Formula  Case  Functional  Remark  Hf 4f7/2 BE (vs. E_vac of the adsorbate-free surface, one-point calibration to experiment) [eV]
amorphous HfO2 with 6.7 F per nm²  surface Hf atom (bonded to 5 O and F, and to N of the adsorbate; 3.4 Å below the adsorbate-free surface's top heavy atom) beside intact adsorbed NF3, coverage 0.84 per nm²  PBEsol ΔSCF on r2SCAN+rVV10 geometries  its lab check passed, but had no case like this; one small patch, and a learned potential made the glass; the surface is metastable, as it has a lower form; its calibration, in a metal, may not carry over; at best metastable, as a reacted form is lower; less sure for a transition metal in a compound  22.19